{"formula": "NiFe2B", "sg": "I-4", "case": "+0.5% strain applied along the [001] axis", "xc": "PET-OMat-S (machine-learned potential)", "strain energy [meV atom⁻¹]": 0.216, "σ_uniaxial (tensile > 0) [GPa]": 1.433}
{"formula": "WCo2Ni", "sg": "P4/mmm", "case": "+1.2% uniaxial strain along [001]", "xc": "SevenNet-0 (machine-learned potential)", "strain energy [meV atom⁻¹]": 0.867, "σ_uniaxial (tensile > 0) [GPa]": 1.967}
{"formula": "GaCdAgTe2Se", "sg": "Cc", "case": "(100)-plane biaxial strain: +1.5%", "xc": "MACE-MPA-0 (machine-learned potential)", "strain energy [meV atom⁻¹]": 3.085, "mean in-plane normal stress in the tension-positive convention [GPa]": 1.038}
{"formula": "GaRh", "sg": "P2_13", "case": "(001)-plane biaxial strain: -2%", "xc": "optPBE-vdW", "strain energy [meV atom⁻¹]": 10.07, "mean in-plane normal stress in the tension-positive convention [GPa]": -5.513}
{"formula": "W4Mo3", "sg": "R-3m", "case": "-1.2% biaxial strain in the (0001) plane", "xc": "EAM (force field)", "strain energy [meV atom⁻¹]": 7.277, "mean in-plane normal stress in the tension-positive convention [GPa]": -6.163}
{"formula": "BaAg2SnSe3Te", "sg": "P1", "case": "-1% biaxial strain in the (001) plane", "xc": "LDA", "strain energy [meV atom⁻¹]": 0.999, "mean in-plane normal stress in the tension-positive convention [GPa]": -0.528}
{"formula": "Ni5Mn3", "sg": "Cmmm", "case": "+2% strain applied along the [010] axis", "xc": "PET-OMat-S (machine-learned potential)", "strain energy [meV atom⁻¹]": 1.650, "σ_uniaxial (tensile > 0) [GPa]": 2.384}
{"formula": "VSn4", "sg": "I-42m", "case": "-1% uniaxial strain along [100]", "xc": "PET-OMat-S (machine-learned potential)", "strain energy [meV atom⁻¹]": -0.045, "σ_uniaxial (tensile > 0) [GPa]": -0.425}